First-principles data

r2SCAN-D4/SMD//B3LYP-D4 predicts that Si–Si bond rupture on H₂O attack in aqueous medium (silicon represented by the cluster Si(SiH3)2(OH)–SiH3) (pure water, 2 explicit water molecules added, direct reaction, no adduct formed) (remark: this method missed its lab check) has a G(reactant complex) − G(separated reactants) at 25 °C of 8.1 kJ mol⁻¹, a free-energy barrier from the separated reactants for Si–O bond formation and Si–Si bond cleavage with 4 hydrogen transfers at 25 °C of 111.7 kJ mol⁻¹ and a G_rel of the product complex (25 °C, reference: infinitely separated reactants) of -67.8 kJ mol⁻¹.
PBE0-D3(BJ)/SMD//B3LYP-D4 gives the aqueous cleavage of the In-O bond of In(OH)2(H2O)-OGa(OH)2(H2O) (a cluster model of an oxide of In, Ga, Zn or Sn, such as IGZO or ITO) by H2O2 (keeping its O-O bond) (3 added explicit waters, c(etchant) = 1 mol/L, via initial addition of the new group to the metal) (remark: this method missed its lab check; includes the metal's uptake of water; the metal may hold too few waters; forms with a further bridge, which can be much lower, were left out) a G(reactant complex) − G(separated reactants) at 25 °C of -39.3 kJ mol⁻¹, an activation free energy from the separated reactants to the first transition state (In–O bond formation) at 25 °C of -23.1 kJ mol⁻¹, a ΔG of the first intermediate (bond unbroken, new non-aqua ligand on the metal) vs. separated reactants at 25 °C of -33.4 kJ mol⁻¹, a TS2 free energy vs. free reactants (2 H transfers, 25 °C) of -23.4 kJ mol⁻¹, a Gibbs free energy of the second intermediate (bond intact, new non-water ligand on the metal) relative to the separated reactants at 25 °C of -36.6 kJ mol⁻¹ and a ΔG‡ for In-O bond cleavage via TS3 measured from the separated reactants at 25 °C of 1.4 kJ mol⁻¹.